Simulation summary

| Formula | Functional | Result |
|---|---|---|
| I4/mmm Ba2ZrO4(001) on F-43m GaSb(110) | r2SCAN+rVV10 with HSE06 band edges | valence-band offset (Ba2ZrO4 minus GaSb) -0.595 eV; conduction-band offset (Ba2ZrO4 minus GaSb) 3.40 eV |
| BaMg2P2(10-11) on a hexagonal CdS(10-10) substrate | r2SCAN+rVV10 with HSE06 band edges | valence-band offset (BaMg2P2 minus CdS) 0.898 eV; conduction-band offset (BaMg2P2 minus CdS) 0.463 eV |